Calculated properties

Formula; Space group; System; Theory; Remark; Result
NH3-facilitated reaction of water with SiH(OH)2-SiH3 (a silicon cluster model) that breaks the Si–Si bond in aqueous solution; -; 3 extra explicit H2O, [etchant] = 1 M, associative pathway; ωB97M-V/SMD//B3LYP-D4; this method missed its lab check; "gas-phase electronic contribution to ΔG‡ at 25 °C -53.7 kJ/mol; contribution of implicit solvation to the free energy of activation at 25 °C 38.3 kJ/mol; zero-point correction to the Gibbs free energy barrier at 25 °C 14.3 kJ/mol; thermal enthalpy term in the activation free energy at 25 °C -2.7 kJ/mol; entropic component of the activation free energy (−TΔS, 25 °C) 57.8 kJ/mol"
clean (001)-oriented monoclinic HfO2 surface; -; "surface Hf atom (bonded to 6 O; 0.9 Å below the adsorbate-free surface's top heavy atom) beside intact adsorbed SiF4, areal coverage of 0.95 per square nanometer"; PBEsol ΔSCF on r2SCAN+rVV10 geometries; "its lab check passed, but had no case like this; the surface is metastable, as it has a lower form; its calibration, in a metal, may not carry over; at best metastable, as a reacted form is lower; a bond of the surface opens; less sure for a transition metal in a compound"; Hf 4f7/2 binding energy (referenced to the vacuum level of the adsorbate-free surface, calibrated to one measured line) 21.90 eV
gaseous TaH2Cl; -; name: chlorodihydridotantalum; binary-encounter-Bethe (BEB) theory on Hartree-Fock orbitals with an ωB97M-V threshold; not checked against measurements; "electron-impact ionisation rate coefficient for Maxwellian electrons at kT = 2 eV 3.7e-16 m³/s; electron-impact ionisation rate coefficient for Maxwellian electrons at kT = 3 eV 2.6e-15 m³/s"
tungsten interfacial diffusion at the coincidence-lattice interface of Mo(110) against Ti-terminated TiN(111); -; surface cell ratio 14:13, misorientation 0.8°, ε1 = 0.2% and ε2 = -2.7% in TiN; DFT-PBEsol; "the same calculation in r2SCAN missed its lab check; an idealized interface"; "energy barrier for migration along [-111] of the pair formed by W on a Mo site and a Mo vacancy 1.36 eV; energy barrier for migration along [1-12] of the pair formed by W on a Mo site and a Mo vacancy 1.36 eV"
amorphous In-Ga-O with In:Ga = 1:2; -; "Ga atom (neighbours O at 1.86, 1.88, 1.89 and 1.89 Å; H at 2.06 Å; nearest metal Ga at 3.13 Å; 2.06 Å from the defect) at an O vacancy with one H 3.7 Å away (charge 0; as H on metal; the missing O was bonded to 3 Ga; the metals nearest to the vacant site are Ga at 1.8 Å, Ga at 1.9 Å, In at 2.7 Å, Ga at 2.9 Å and Ga at 3.8 Å)"; HSE06 on r2SCAN geometries; "not checked against measurements; a learned potential made the glass; this method's Ga and In couplings were 30 to 70% too small in two measured radicals; the isotropic part lacks core polarization; this form is never the stable one in HSE06"; "isotropic hyperfine parameter for ⁶⁹Ga 153 MHz; gallium-69 principal hyperfine value of least magnitude 147 MHz; gallium-69 principal hyperfine parameter A of intermediate magnitude 148 MHz; principal value of A(⁶⁹Ga) with the largest magnitude 164 MHz"
α-gallium nitride; -; nitrogen-silicon pair (N_{i}–Si_{Ga}), charge +1, spin 1/2, about Cs symmetry, nucleus: N with 1 N at 1.35 Å, 1 Si at 1.69 Å and 1 Ga at 1.94 Å, part of the defect, 1.35 Å from the atom with the most spin; PBEsol on HSE06 geometries; -; "isotropic ¹⁴N hfcc 5.03 MHz; ¹⁴N anisotropic hyperfine constant b (A∥ = a + 2b) 9.24 MHz; quadrupolar coupling constant CQ for nitrogen-14 -5.03 MHz; N↑ − N↓ in the atom's Voronoi cell 0.164 electrons"
otherwise clean AlAs(001)-c(4×4)β; -; reaction CH3* → CH3(g) (desorption of a radical) at a surface As atom, a neighbouring As bears nothing, the dimer is the middle one of its block, 1.28 nm² cell; HSE06-D3(BJ)//r2SCAN+rVV10; not checked against measurements; energy of desorption 1.29 eV
amorphous In-Ga-Zn oxide (In:Ga:Zn = 1:4:1); -; "Ga atom (with a share of the trapped electrons; neighbours O at 1.92, 1.93, 2.11 and 2.11 Å; nearest metal Ga at 2.48 Å; 2.54 Å from the defect) at an O vacancy holding one H (charge -1; as H on metal; the missing O was bonded to 1 In and 3 Ga; nearest metals Ga at 1.8 Å, Ga at 2.0 Å, In at 2.5 Å, Ga at 2.5 Å and Ga at 3.1 Å)"; DFT-r2SCAN; "a learned potential made the glass; metals trap two of the electrons, and in HSE06 such forms are almost never as stable as charge +1"; increase in s-electron count within the atomic sphere relative to the same atom without the defect 0.07
α-quartz SiO2; P3221; S on O's site next to interstitial Li, net spin 0 μB at charge +1 and 1 μB at charge 0; HISS; "one charge is never the lowest (negative U); the pair isn't bound at some charges; one vibration describes it poorly; from an extrapolated curve; such values missed their lab check"; dimensionless Huang–Rhys coupling constant S for the defect relaxing in charge state 0 from its charge +1 geometry 95
Ti2CN; I41/amd; B trapped at a vacancy of N, B with 6 NN Ti, one host atom moved: C_C → C_N; PBEsol on rescaled r2SCAN geometries; not checked against measurements; "binding energy of interstitial boron to the vacancy excluding ZPE (positive for attraction) 3.11 eV; trapping energy of interstitial boron at the vacancy (positive if trapping is favourable, including r2SCAN zero-point energy) 3.13 eV"
amorphous Ga-Zn oxide (Ga:Zn = 1:2); -; Zn atom (bonded to 4 O at 1.91 to 2.01 Å), defect-free, quenched sample 3; r2SCAN with semicore states; "such values missed their lab check; a learned potential made the glass"; C_Q (e²qQ/h) of ⁶⁷Zn 13.2 MHz
gallium vacancy near the heterointerface of pseudomorphic Al0.5Ga0.5N grown on GaN(0001); -; 1.0 Å into the Al0.5Ga0.5N from interface 2, the N face, (000-1), of GaN against Al0.5Ga0.5N, at a site bonded to 4 N, Fermi level at the VBM of GaN, against α-Ga; DFT-r2SCAN; "one site in one model; a broken-symmetry spin state; not checked against measurements"; defect formation energy in charge state +1 7.53 eV